pyrite-type CdSe2 / Boltzmann equation in r²SCAN / off-diagonal share of the lattice thermal conductivity at 300 K from r2SCAN Boltzmann transport: 13.97 % / highest-to-lowest directional ratio of lattice thermal conductivity κ_l at 300 K obtained by solving the BTE with r2SCAN force constants: 1.00 / smallest eigenvalue of the κ_L tensor at 300 K (r2SCAN-BTE): 1.55 W m-1 K-1 / ⟨Γ/ω⟩ (phonon BTE, r2SCAN, 300 K): 4.63 % / r2SCAN BTE lattice thermal conductivity at 300 K, averaged over x, y and z: 1.55 W m-1 K-1
ScMoSi [P-62m] / PBEsol / V/N: 16.3 A^3/atom
tetragonal BiHgLi2 [I4/mmm] / r²SCAN+rVV10, from the Fermi surface / average Drude plasma frequency: 6.01 eV
rhombohedral Ga2CaSb2O7 [R32], bands: hse06, direction: fastest, kelvin: 300, field: 20, length: 50, deformation: 0.5 / ensemble Monte Carlo (on r²SCAN's valleys corrected by HSE06, with an input set by hand) (remark: with an input chosen by hand, with couplings borrowed from higher states, still rising where the simulation ends) / maximum electron drift velocity: 0.72 10⁷ cm/s
monoclinic silver orthovanadate / HSE06 / computed electronic band gap: 1.98 eV
orthorhombic C2N2 (cyanogen) [Pbca] / HSE06 / computed electronic band gap: 5.91 eV
orthorhombic MoCa2O4 [Pbca] / HSE06 / computed electronic band gap: 1.73 eV
Ag2SnTe2Se [Cmc21] / r2SCAN / r2SCAN phonon thermal conductivity in the a direction at 300 K from Boltzmann transport theory: 0.61 W m-1 K-1 / b-axis lattice thermal conductivity at 300 K from the Boltzmann transport equation with r2SCAN: 0.60 W m-1 K-1 / phonon thermal conductivity along the c axis at 300 K from r2SCAN Boltzmann transport calculations: 0.69 W m-1 K-1 / phonon mean free path at which the normalized cumulative κ_L reaches 0.5 (BTE with r2SCAN, T = 300 K): 36.1 nm / isotropic average of the lattice thermal conductivity tensor at 300 K without isotopic disorder (phonon Boltzmann equation, r2SCAN meta-GGA): 0.64 W m-1 K-1 / relative weight of four-phonon processes in the scattering of heat-conducting phonons at 300 K (r2SCAN Boltzmann transport): 31.8 %
tetragonal ZnBaAsF [P4/nmm] / HSE06 / computed electronic band gap: 1.01 eV
rhombohedral Au4Ca3 [R-3], (01-12) surface / r²SCAN+rVV10 / E_surf: 0.95 J/m2
tetragonal ordered BeSe0.75S0.25 [P-4m2] / r²SCAN+rVV10, from the elastic constants / v_L (polycrystal): 6.54 km s⁻¹ / polycrystalline transverse sound velocity: 3.94 km s⁻¹ / Θ_D (elastic): 508 K
rhombohedral GaNdTe2 [R-3m], temperature: 300 / Boltzmann equation in r²SCAN+rVV10 (remark: without scattering by electrons) / r2SCAN BTE lattice thermal conductivity at 300 K, averaged over x, y and z: 1.27 W m-1 K-1 / vdW-corrected r2SCAN phonon thermal conductivity κ_ph in the direction of poorest heat conduction at 300 K: 1.11 W m-1 K-1 / r2SCAN+rVV10 anisotropy ratio (max/min) of the lattice thermal conductivity at 300 K: 1.22